Simulation summary

According to r2SCAN, the 10 non-hydroxyl O atoms (those within 4 Å of the defect) at interstitial H (charge -1; as a hydroxyl; nearest metals Zn at 2.4 Å, In at 2.7 Å, Zn at 2.8 Å, In at 2.9 Å and In at 2.9 Å) in low-density a-InGaZnO4 model with ρ = 5.24 g·cm⁻³ (remark: not checked against measurements; a learned potential made the glass; it may ionize in a larger cell; metals trap two of the electrons, and in HSE06 such forms are almost never as stable as charge +1; without the cell's charged background, about 0.2 eV higher per unit of positive charge) has an initial-state ⟨EB(defect) − EB(no defect)⟩ for the O 1s level of the same atoms of -0.10 eV.
At the r2SCAN level, the 90 O atoms in a-InGaZnO (In:Ga:Zn = 1:1:2) (defect-free, quenched sample 3) (remark: not checked against measurements; a learned potential made the glass) shows a mean initial-state ΔEB(O 1s) for the 3 sites with 2 In + 1 Zn coordination (zero at the mean of all O sites) of -0.19 eV, a mean initial-state ΔEB(O 1s) for the 8 sites with 2 In + 2 Zn coordination (zero at the mean of all O sites) of 0.04 eV, a mean initial-state ΔEB(O 1s) for the 4 sites with 3 In + 1 Zn coordination (zero at the mean of all O sites) of 0.10 eV, a mean O 1s core-level binding-energy shift for the 3 sites with 1 In, 2 Ga and 1 Zn nearest neighbors (initial state, relative to the mean of all O sites) of 0.42 eV, a mean O 1s core-level binding-energy shift for the 8 sites with 1 In, 1 Ga and 1 Zn nearest neighbors (initial state, relative to the mean of all O sites) of -0.27 eV and a mean O 1s core-level binding-energy shift for the 7 sites with 1 In, 1 Ga and 2 Zn nearest neighbors (initial state, relative to the mean of all O sites) of -0.03 eV.